Calculated properties

| compound | symmetry | theory | remark | result |
|---|---|---|---|---|
| tetragonal AgCuZnSnTe₄ | I-4 | HSE06 hybrid DFT | k-mesh untested | phonon thermal conductivity along a at room temperature from the BTE with HSE06 force constants 3.73 W/(m·K); BTE-calculated LTC along the b axis at room temperature using HSE06 3.73 W/(m·K); κ_L along c at room temperature (HSE06, phonon BTE) 2.91 W/(m·K); directionally averaged lattice thermal conductivity κ_L of the isotopically pure crystal at room temperature from the HSE06 phonon BTE 3.49 W/(m·K); HSE06 BTE lattice thermal conductivity κ_L in the best-conducting direction at room temperature 3.73 W/(m·K) |
| monoclinic strontium tellurite | P2₁/c | HSE06 hybrid DFT | - | phonon thermal conductivity along a at room temperature from the BTE with HSE06 force constants 1.25 W/(m·K); BTE-calculated LTC along the b axis at room temperature using HSE06 1.82 W/(m·K); κ_L along c at room temperature (HSE06, phonon BTE) 1.64 W/(m·K); phonon MFP at 50% of cumulative κ_L at room temperature from the HSE06 Boltzmann transport equation 13.7 nm; directionally averaged lattice thermal conductivity κ_L of the isotopically pure crystal at room temperature from the HSE06 phonon BTE 1.58 W/(m·K); four-phonon scattering fraction for heat-carrying phonons at room temperature (BTE, HSE06) 12.6 % |
| tetragonal AgMg₂GaS₄ | I-42m | HSE06 hybrid DFT | - | phonon thermal conductivity along a at room temperature from the BTE with HSE06 force constants 3.87 W/(m·K); BTE-calculated LTC along the b axis at room temperature using HSE06 3.87 W/(m·K); κ_L along c at room temperature (HSE06, phonon BTE) 3.45 W/(m·K); phonon MFP at 50% of cumulative κ_L at room temperature from the HSE06 Boltzmann transport equation 60.4 nm; directionally averaged lattice thermal conductivity κ_L of the isotopically pure crystal at room temperature from the HSE06 phonon BTE 3.77 W/(m·K); four-phonon scattering fraction for heat-carrying phonons at room temperature (BTE, HSE06) 19.1 % |
| scheelite-type NaNdMo₂O₈ | - | HSE06 hybrid DFT | - | phonon thermal conductivity along a at room temperature from the BTE with HSE06 force constants 2.39 W/(m·K); BTE-calculated LTC along the b axis at room temperature using HSE06 2.39 W/(m·K); κ_L along c at room temperature (HSE06, phonon BTE) 1.91 W/(m·K); phonon MFP at 50% of cumulative κ_L at room temperature from the HSE06 Boltzmann transport equation 11.8 nm; directionally averaged lattice thermal conductivity κ_L of the isotopically pure crystal at room temperature from the HSE06 phonon BTE 2.25 W/(m·K); four-phonon scattering fraction for heat-carrying phonons at room temperature (BTE, HSE06) 8.5 % |